r²SCAN run on YRu3B2 (#191) finished: formation energy = -0.51 eV per atom
r²SCAN run on Ge5Si5C4 (#160) finished: lattice constant a = 3.449 Å, lattice constant c = 62.34 Å, density = 4.279 g/cm³, mean distance to the nearest neighbour = 2.039 Å, shortest distance from Ge to its first shell of neighbours = 1.982 Å, longest distance from Ge to its first shell of neighbours = 2.366 Å
GGA-PBEsol run on TaMo2 (P63/mmc) finished: volume = 16.7 Å³ per atom
r²SCAN run on BaSrHfS4 (#65), +1% biaxial strain in the (001) plane (remark: doubtful) finished: hole mass (harmonic mean over directions) = 0.903 m_e
EAM (force field) run on ZrFeNi6 (P4/mmm) finished: lowest optical phonon at the zone centre (negative if imaginary) = 108.6 cm⁻¹
LDA run on C6H8O4 (#1) finished: calculated band gap = 2.99 eV
OFR2 run on CoAgCuAl5 (#156) finished: volume = 14.7 Å³ per atom
WC run on MgHg2ZnTe4 (R3m) finished: calculated smallest direct gap = 0.470 eV
r²SCAN run on BaCaSeTe (#8) finished: hole mass (harmonic mean over directions) = 0.448 m_e, energy relative to the R3m order = 11.95 meV/atom
GGA-PBEsol run on Mn8Cr (#139) finished: density = 8.587 g/cm³, mean distance to the nearest neighbour = 2.380 Å, lattice constant a = 8.297 Å, lattice constant c = 2.761 Å, mean distance from the Mn site to its first shell of neighbours = 2.495 Å
GGA-PBEsol run on Cr2AgN (#59) (remark: not the ground state) finished: density of states within about 0.2 eV of the Fermi level = 0.979 states/eV per atom, spin polarisation near the Fermi level = 15.63 %
EV93 run on Zn2Si2SbPAs2 (C2) finished: mean electron effective mass = 0.20 electron masses
PET-OMat-S (machine-learned potential) run on Ba2FeIr4Ge3 (#115) finished: elastic constant C44 = 53.27 GPa, Poisson's ratio (Hill average) = 0.318, longitudinal speed of sound in a polycrystal = 3.841 km/s, transverse speed of sound in a polycrystal = 1.984 km/s, elastic Debye temperature = 243.3 K
WC run on CrSn2O6 (#136), -2.4% uniaxial strain along [110] finished: density of states within about 0.4 eV of the Fermi level = 0.241 states/eV per atom, spin polarisation near the Fermi level = 99.98 %, largest spin moment on one atom = 1.923 μB
r²SCAN run on Ag7Cd (Fmmm) finished: elastic Debye temperature = 213.4 K
HSE06+D3 run on C2Cl16Si6 (#2), at 3 GPa finished: mean electron effective mass = 1.04 electron masses